Simulation summary

Calculations on Y3MgIn in Cmcm with DFT-r2SCAN yield an elastic tensor component C11 of 102 GPa, an elastic tensor component C12 of 44.3 GPa, an elastic tensor component C13 of 9.2 GPa, an elastic tensor component C22 of 62.7 GPa, an elastic tensor component C23 of 44.0 GPa and an elastic tensor component C33 of 103 GPa. With DFT-r2SCAN, we obtain for YZr3Ru4 in R-3m an elastic tensor component C11 of 270 GPa, an elastic tensor component C12 of 113 GPa, an elastic tensor component C13 of 129 GPa, an elastic tensor component C33 of 245 GPa, an elastic tensor component C44 of 98.0 GPa and an elastic tensor component C14 of 25.9 GPa. With r²SCAN+rVV10, we obtain for defect chalcopyrite mercury selenogallate an elastic tensor component C16 of 0.7 GPa. Calculations on CrW3(PO4)6 in No. 1 with r²SCAN+U yield an elastic tensor component C45 of 2.6 GPa, an elastic tensor component C46 of -3.2 GPa and an elastic tensor component C56 of -5.7 GPa. With DFT-r2SCAN, we obtain for ordered BiIn0.5Ga0.5O3 in No. 14 an elastic tensor component C46 of -2.1 GPa. With DFT-r2SCAN, we obtain for orthorhombic sodium borofluoride an elastic tensor component C11 of 63.9 GPa, an elastic tensor component C12 of 16.1 GPa, an elastic tensor component C13 of 4.1 GPa, an elastic tensor component C22 of 53.8 GPa, an elastic tensor component C23 of 14.5 GPa and an elastic tensor component C33 of 75.4 GPa. Calculations on manganese fluosilicate in No. 14 with r²SCAN+U yield an elastic tensor component C11 of 51.8 GPa, an elastic tensor component C12 of 28.2 GPa, an elastic tensor component C13 of -17.6 GPa, an elastic tensor component C22 of 71.7 GPa, an elastic tensor component C23 of -1.6 GPa and an elastic tensor component C33 of 120 GPa. With DFT-r2SCAN, we obtain for TiTa3Mn2 in No. 123 an elastic tensor component C11 of 414 GPa, an elastic tensor component C12 of 108 GPa, an elastic tensor component C13 of 134 GPa, an elastic tensor component C33 of 312 GPa, an elastic tensor component C44 of 96.0 GPa and an elastic tensor component C66 of 71.9 GPa. With r²SCAN+U, we obtain for V2P3O10 in No. 11 an elastic tensor component C11 of 189 GPa, an elastic tensor component C12 of 78.6 GPa, an elastic tensor component C13 of 97.2 GPa, an elastic tensor component C22 of 193 GPa, an elastic tensor component C23 of 62.4 GPa and an elastic tensor component C33 of 276 GPa. Calculations on potassium scandium double molybdate in No. 164 with DFT-r2SCAN yield an elastic tensor component C11 of 94.4 GPa, an elastic tensor component C12 of 43.0 GPa, an elastic tensor component C13 of 14.8 GPa, an elastic tensor component C33 of 39.0 GPa, an elastic tensor component C44 of 15.1 GPa and an elastic tensor component C14 of 3.0 GPa. With DFT-r2SCAN, we obtain for La4AuSn8 in No. 25 an elastic tensor component C11 of 114 GPa, an elastic tensor component C12 of 40.0 GPa, an elastic tensor component C13 of 41.3 GPa, an elastic tensor component C22 of 97.7 GPa, an elastic tensor component C23 of 45.0 GPa and an elastic tensor component C33 of 69.5 GPa. With r²SCAN+rVV10, we obtain for La6CuTe5 in No. 12 an elastic tensor component C44 of 38.7 GPa, an elastic tensor component C55 of 43.4 GPa, an elastic tensor component C66 of 28.9 GPa, an elastic tensor component C15 of -19.5 GPa, an elastic tensor component C25 of 19.0 GPa and an elastic tensor component C35 of -0.4 GPa. Calculations on Ni5Zn2Ga in No. 139 with DFT-r2SCAN yield an elastic tensor component C11 of 274 GPa, an elastic tensor component C12 of 108 GPa, an elastic tensor component C13 of 175 GPa, an elastic tensor component C33 of 210 GPa, an elastic tensor component C44 of 127 GPa and an elastic tensor component C66 of 74.5 GPa. Calculations on NaMgRhF6 in No. 163 with DFT-r2SCAN yield an elastic tensor component C11 of 108 GPa, an elastic tensor component C12 of 47.6 GPa, an elastic tensor component C13 of 32.0 GPa, an elastic tensor component C33 of 43.8 GPa, an elastic tensor component C44 of 24.4 GPa and an elastic tensor component C15 of 2.9 GPa. With DFT-r2SCAN, we obtain for MgZr3Pd12 in No. 123 an elastic tensor component C11 of 252 GPa, an elastic tensor component C12 of 132 GPa, an elastic tensor component C13 of 132 GPa, an elastic tensor component C33 of 240 GPa, an elastic tensor component C44 of 97.0 GPa and an elastic tensor component C66 of 97.4 GPa. Calculations on Hf3TiSi4 in Pm with DFT-r2SCAN yield an elastic tensor component C46 of -2.1 GPa. Calculations on Pb2CrF7 in No. 14 with r²SCAN+U yield an elastic tensor component C46 of -0.4 GPa. Calculations on La3ZnO in No. 63 with r²SCAN+rVV10 yield an elastic tensor component C44 of 24.3 GPa, an elastic tensor component C55 of 32.0 GPa and an elastic tensor component C66 of 23.4 GPa. With DFT-r2SCAN, we obtain for La3Mg7Zn4 in No. 12 an elastic tensor component C46 of -1.0 GPa. With DFT-r2SCAN, we obtain for Sr5In in No. 12 an elastic tensor component C44 of 12.2 GPa, an elastic tensor component C55 of 7.7 GPa, an elastic tensor component C66 of 12.8 GPa, an elastic tensor component C15 of -1.8 GPa, an elastic tensor component C25 of -3.8 GPa and an elastic tensor component C35 of 4.5 GPa. With DFT-r2SCAN, we obtain for ZnP4O11 in P-1 an elastic tensor component C24 of 4.1 GPa, an elastic tensor component C25 of 3.3 GPa, an elastic tensor component C26 of -2.6 GPa, an elastic tensor component C34 of 7.5 GPa, an elastic tensor component C35 of 6.7 GPa and an elastic tensor component C36 of 0.0 GPa. With DFT-r2SCAN, we obtain for Ca2GaGe in No. 38 an elastic tensor component C44 of 28.9 GPa, an elastic tensor component C55 of 40.5 GPa and an elastic tensor component C66 of 45.6 GPa. With DFT-r2SCAN, we obtain for PdAuSnSb in P3m1 an elastic tensor component C11 of 131 GPa, an elastic tensor component C12 of 92.7 GPa, an elastic tensor component C13 of 70.6 GPa, an elastic tensor component C33 of 171 GPa, an elastic tensor component C44 of 30.7 GPa and an elastic tensor component C14 of 3.0 GPa. With r²SCAN+U+rVV10, we obtain for Tl2Ni(H2P2O7)2·2H2O in No. 2 an elastic tensor component C45 of 1.4 GPa, an elastic tensor component C46 of 1.7 GPa and an elastic tensor component C56 of 2.2 GPa.